- CaTiN2 (No. 13): DFT-r2SCAN bulk modulus 146 GPa
- KBaVS4 (P21/m): DFT-PBE volume 29.7 Å³ per atom
- Mn4F13 (No. 1): r2SCAN+rVV10 formation energy -2.77 eV per atom
- CsCuSe4 (No. 4): DFT-r2SCAN density 4.54 g/cm³, cohesive energy 2.96 eV/atom